First-principles data

Calculations on a Cl atom (bonded to 2 Cu of the surface) of the adsorbed product of the step SiH2Cl2 → SiH2Cl* + Cl* on adsorbate-free Cu (110) facet (coverage 0.93 per nm²) with PBEsol ΔSCF on r2SCAN+rVV10 geometries (remark: not checked against measurements; the product may have lower forms) yield a core-level Cl 2p3/2 binding-energy shift (relative to Cl bonded to Si in gaseous SiH2Cl2, after adding the adsorbate-free surface's work function) of -3.81 eV.
With r2SCAN ΔSCF on r2SCAN+rVV10 geometries, we obtain for a Cl atom (in BCl2; bonded to B; one of 2 alike) of reacted BCl3 (split into BCl2HO (with OH from the slab, with no bond to the surface) and Cl (on Ge)) on Ge(100)-(2×1), with one OH and one H on each dimer, and every OH on the same side of the row (coverage 0.78 per nm²) (remark: not checked against measurements; other products may be lower) a core-level Cl 2p3/2 binding-energy shift (relative to Cl bonded to B in gaseous BCl3) of -2.32 eV, an initial-state part of the Cl 2p3/2 shift (relative to Cl bonded to B in gaseous BCl3) of -1.22 eV and a final-state (screening) part of the Cl 2p3/2 shift (relative to Cl bonded to B in gaseous BCl3) of -1.10 eV.
Calculations on a Cl atom (bonded to Al, and to 2 Mo of the surface) of intact adsorbed AlMeCl2 on adsorbate-free Mo (110) facet (coverage 0.89 per nm²) with RPBE ΔSCF on r2SCAN+rVV10 geometries (remark: not checked against measurements; at best metastable, as a reacted form is lower) yield a core-level Cl 2p3/2 binding-energy shift (relative to Cl bonded to Al in gaseous AlMeCl2, after adding the adsorbate-free surface's work function) of -2.03 eV.
With HSE06 ΔSCF on r2SCAN+rVV10 geometries, we obtain for a Cl atom (bonded to Mo, and to Hf of the surface; accepting an H bond from N) of intact adsorbed MoO2Cl2 on aminated m-HfO$_2$(001) surface with bridging NH$_2$ and bridging OH coverages of 3.8 and 3.8 nm⁻², respectively (coverage 0.95 per nm²) (remark: not checked against measurements; the surface is metastable, as it has a lower form) a core-level Cl 2p3/2 binding-energy shift (relative to Cl bonded to Mo in gaseous MoO2Cl2) of -3.77 eV.
With HSE06 ΔSCF on r2SCAN+rVV10 geometries, we obtain for a Cl atom (bonded to 2 Ga of the surface) of the adsorbed product of the step TiCl4 → TiCl3* + Cl* on bare β-Ga$_2$O$_3$ (010) surface (coverage 0.73 per nm²) (remark: not checked against measurements; the surface is metastable, as it has a lower form; the product may have lower forms) a core-level Cl 2p3/2 binding-energy shift (relative to Cl bonded to Ti in gaseous TiCl4) of -0.67 eV.
With HSE06 ΔSCF on r2SCAN+rVV10 geometries, we obtain for a Cl atom (bonded to Hf; one of 4 alike) of intact adsorbed HfCl4 on β-Si3N4(0001) with 6.0 Si-H and 6.0 NH per nm² (coverage 0.67 per nm²) (remark: not checked against measurements) a core-level Cl 2p3/2 binding-energy shift (relative to Cl bonded to Hf in gaseous HfCl4) of -1.77 eV.
With r2SCAN ΔSCF on r2SCAN+rVV10 geometries, we obtain for a Cl atom (bonded to Zr, and to Al of the surface; one of 2 alike) of intact adsorbed ZrCl4 on clean amorphous Al$_2$O$_3$ surface (coverage 0.90 per nm²) (remark: not checked against measurements; one small patch, and a learned potential made the glass; at best metastable, as a reacted form is lower) a core-level Cl 2p3/2 binding-energy shift (relative to Cl bonded to Zr in gaseous ZrCl4) of -0.62 eV, an initial-state part of the Cl 2p3/2 shift (relative to Cl bonded to Zr in gaseous ZrCl4) of 0.15 eV and a final-state (screening) part of the Cl 2p3/2 shift (relative to Cl bonded to Zr in gaseous ZrCl4) of -0.77 eV.
Calculations on a Cl atom (bonded to Ta) of intact adsorbed TaCl5 on bare NiAl(110) (coverage 1.08 per nm²) with r2SCAN ΔSCF on r2SCAN+rVV10 geometries (remark: not checked against measurements; a charge-transfer final state, so the main line may lie higher) yield a core-level Cl 2p3/2 binding-energy shift (relative to Cl bonded to Ta in gaseous TaCl5, a mean over 5 such atoms, after adding the adsorbate-free surface's work function) of -3.49 eV and a final-state (screening) part of the Cl 2p3/2 shift (relative to Cl bonded to Ta in gaseous TaCl5, a mean over 5 such atoms, after adding the adsorbate-free surface's work function) of -2.14 eV.
Calculations on a Cl atom (bonded to Al, and to Ru of the surface; one of 2 alike) of intact adsorbed AlMeCl2 on adsorbate-free Ru (0001) facet (coverage 0.99 per nm²) with RPBE ΔSCF on r2SCAN+rVV10 geometries (remark: not checked against measurements; at best metastable, as a reacted form is lower) yield a core-level Cl 2p3/2 binding-energy shift (relative to Cl bonded to Al in gaseous AlMeCl2, after adding the adsorbate-free surface's work function) of -2.28 eV.
With PBEsol ΔSCF on r2SCAN+rVV10 geometries, we obtain for a Cl atom (in Cl3Si; bonded to Si, and to Mg of the surface; Cl-Si 2.19 Å, Cl-surface Mg 2.67 Å; one of 2 alike) of the adsorbed product of the step Si2Cl6 → SiCl3* + SiCl3* (SiCl3 = trichlorosilyl) on pristine MgO(100) (coverage 0.71 per nm²) (remark: not checked against measurements; the product may have lower forms) a core-level Cl 2p3/2 binding-energy shift (relative to Cl bonded to Si in gaseous Si2Cl6) of -3.16 eV.
With PBEsol ΔSCF on r2SCAN+rVV10 geometries, we obtain for a Cl atom (in Cl3Ti; bonded to Ti; accepting 2 H bonds from O) of the adsorbed product of the step O-H* + TiCl4 → O-TiCl3* + HCl on hydroxylated rutile SnO$_2$(110), 4.7 OH_t and 4.7 OH_b per nm² (coverage 0.78 per nm²) (remark: not checked against measurements; the product may have lower forms) a core-level Cl 2p3/2 binding-energy shift (relative to Cl bonded to Ti in gaseous TiCl4) of -2.33 eV.
Calculations on a Cl atom (bonded to Nb; Cl-Nb 2.26 Å) of intact adsorbed NbCl5 on α-cristobalite SiO2(101) with 4.9 single silanols per nm² (coverage 0.61 per nm²) with PBEsol ΔSCF on r2SCAN+rVV10 geometries (remark: not checked against measurements) yield a core-level Cl 2p3/2 binding-energy shift (relative to Cl bonded to Nb in gaseous NbCl5, a mean over 5 such atoms) of -0.61 eV.
With r2SCAN ΔSCF on r2SCAN+rVV10 geometries, we obtain for a Cl atom (bonded to W) of intact adsorbed WCl5 on bare Rh(111) (coverage 1.01 per nm²) (remark: not checked against measurements; includes a rearrangement of the slab; may be in another magnetic state; at best metastable, as a reacted form is lower; a charge-transfer final state, so the main line may lie higher; may include a change of magnetic state) a core-level Cl 2p3/2 binding-energy shift (relative to Cl bonded to H in gaseous HCl, after adding the adsorbate-free surface's work function) of -4.81 eV and a final-state (screening) part of the Cl 2p3/2 shift (relative to Cl bonded to H in gaseous HCl, after adding the adsorbate-free surface's work function) of -4.18 eV.
Calculations on a Cl atom (bonded to Ga) of gaseous gallium monochloride (GaCl) (isolated molecule) with all-electron r2SCAN ΔSCF on r2SCAN+rVV10 geometries (remark: its lab check passed, but lacked some of these elements) yield a core-level Cl 2p3/2 binding-energy shift (relative to Cl bonded to H in gaseous HCl) of -2.38 eV.
With CCSD(T) with a fixed core hole on r2SCAN+rVV10 geometries, we obtain for a Cl atom (bonded to S; one of 2 alike) of gaseous thionyl chloride (SOCl2) (isolated molecule) a core-level Cl 2p3/2 binding-energy shift (relative to Cl bonded to H in gaseous HCl) of -0.96 eV.
Calculations on a Cl atom (bonded to 4 Ta of the surface) of reacted WCl5 (split into ClW (on Ta) and 4 × Cl (on Ta)) on adsorbate-free Ta (110) facet (coverage 0.81 per nm²) with PBEsol ΔSCF on r2SCAN+rVV10 geometries (remark: not checked against measurements; other products may be lower) yield a core-level Cl 2p3/2 binding-energy shift (relative to Cl bonded to H in gaseous HCl, after adding the adsorbate-free surface's work function) of -2.58 eV.
Calculations on a Cl atom (bonded to Mo, and to Ti of the surface; one of 4 alike) of intact adsorbed MoCl5 on bare C54-phase TiSi$_2$(001) (coverage 0.64 per nm²) with r2SCAN ΔSCF on r2SCAN+rVV10 geometries (remark: not checked against measurements; the thin slab distorts; the surface is metastable, as it has a lower form; at best metastable, as a reacted form is lower) yield a core-level Cl 2p3/2 binding-energy shift (relative to Cl bonded to H in gaseous HCl, after adding the adsorbate-free surface's work function) of -5.08 eV, an initial-state part of the Cl 2p3/2 shift (relative to Cl bonded to H in gaseous HCl, after adding the adsorbate-free surface's work function) of -0.91 eV and a final-state (screening) part of the Cl 2p3/2 shift (relative to Cl bonded to H in gaseous HCl, after adding the adsorbate-free surface's work function) of -4.17 eV.
With PBEsol ΔSCF on r2SCAN+rVV10 geometries, we obtain for a Cl atom (bonded to Al, and to Ga of the surface) of intact adsorbed AlMe2Cl on bare GaN(10-10) (coverage 1.01 per nm²) (remark: not checked against measurements; at best metastable, as a reacted form is lower) a core-level Cl 2p3/2 binding-energy shift (relative to Cl bonded to Al in gaseous AlMe2Cl) of -1.00 eV.
With PBEsol ΔSCF on r2SCAN+rVV10 geometries, we obtain for a Cl atom (in BCl2; bonded to B; one of 2 alike) of reacted BCl3 (split into BCl2 (on Ge) and Cl (on Si)) on uncovered (100) face of Si$_{0.5}$Ge$_{0.5}$, reconstructed into asymmetric dimers with primitive (2×2) periodicity (coverage 0.82 per nm²) (remark: not checked against measurements; one random arrangement of the alloy; other products may be lower) a core-level Cl 2p3/2 binding-energy shift (relative to Cl bonded to B in gaseous BCl3) of -1.95 eV.
Calculations on a Cl atom (bonded to Ta) of intact adsorbed TaCl5 on bare AlN(10-10) (coverage 1.08 per nm²) with HSE06 ΔSCF on r2SCAN+rVV10 geometries (remark: not checked against measurements; partly dissociated, with a bond stretched by over 18%; at best metastable, as a reacted form is lower) yield a core-level Cl 2p3/2 binding-energy shift (relative to Cl bonded to Ta in gaseous TaCl5, a mean over 5 such atoms) of -2.77 eV.
With PBEsol ΔSCF on r2SCAN+rVV10 geometries, we obtain for a Cl atom (bonded to 3 W of the surface) of the adsorbed product of the step AlCl3 → AlCl2* + Cl* on adsorbate-free W (110) facet (coverage 0.88 per nm²) (remark: not checked against measurements; the product may have lower forms) a core-level Cl 2p3/2 binding-energy shift (relative to Cl bonded to Al in gaseous AlCl3, after adding the adsorbate-free surface's work function) of -1.86 eV.
With HSE06 ΔSCF on r2SCAN+rVV10 geometries, we obtain for a Cl atom (bonded to 2 In of the surface) of reacted SiMe3Cl (split into C3H9FSi (with F from the slab, with no bond to the surface) and Cl (on In)) on fluorinated bixbyite In$_2$O$_3$(111) with a bridging fluorine density of 3.4 × 10¹⁴ cm⁻² (coverage 0.56 per nm²) (remark: not checked against measurements; other products may be lower) a core-level Cl 2p3/2 binding-energy shift (relative to Cl bonded to Si in gaseous SiMe3Cl) of -1.23 eV.
Calculations on a Cl atom (in Cl3Ta; bonded to Ta, and to Co and Si of the surface) of reacted TaCl5 (split into Cl3Ta (on Co and Si), Cl (on Si) and Cl (on Co and Si)) on clean Si-Co-Si trilayer-terminated CoSi$_2$(111) (coverage 0.91 per nm²) with PBEsol ΔSCF on r2SCAN+rVV10 geometries (remark: not checked against measurements; other products may be lower) yield a core-level Cl 2p3/2 binding-energy shift (relative to Cl bonded to Ta in gaseous TaCl5, a mean over 5 such atoms, after adding the adsorbate-free surface's work function) of -1.32 eV.
With r2SCAN ΔSCF on r2SCAN+rVV10 geometries, we obtain for a Cl atom (bonded to As of the surface) of reacted Cl2 (split into Cl (on As) and Cl (on Ga)) on pristine GaAs(110) (coverage 0.74 per nm²) (remark: not checked against measurements; other products may be lower) a core-level Cl 2p3/2 binding-energy shift (relative to Cl bonded to Cl in gaseous Cl2) of -4.24 eV, an initial-state part of the Cl 2p3/2 shift (relative to Cl bonded to Cl in gaseous Cl2) of -1.28 eV and a final-state (screening) part of the Cl 2p3/2 shift (relative to Cl bonded to Cl in gaseous Cl2) of -2.96 eV.